Computed values

compound & space group & system & method & remark & result \\
\hline
BrO$_{4}$Rb & Pnma, orthorhombic & neutral interstitial H atom, 48-atom cell & GGA-PBEsol & - & total spin moment m$_{s}$ of the cell 1 Bohr magnetons; maximum atom-resolved spin moment 0.227 Bohr magnetons \\
ordered In$_{0.375}$Al$_{0.625}$N & Cm, monoclinic & Mg on the Al site (site 4 of 5), 1 in 10 & HLE17 & doubtful & total spin moment m$_{s}$ of the cell 0.996 Bohr magnetons \\
MoS$_{3}$SeW & Imm2, orthorhombic & Bi on the Mo site (site 1 of 2), 1 in 4 & PBE0 & doubtful & total spin moment m$_{s}$ of the cell 0.500 Bohr magnetons; maximum atom-resolved spin moment 0.360 Bohr magnetons \\
GaAl2P3 & P63mc & neutral Ga vacancy, 36-atom cell & PBEsol+SOC & doubtful: the moment doesn't fit the electron count, so bands are partly filled on this k-mesh & total spin moment m$_{s}$ of the cell 1.118 Bohr magnetons; maximum atom-resolved spin moment 0.248 Bohr magnetons; maximum absolute site-resolved orbital moment m$_{orb}$ 0.002 Bohr magnetons \\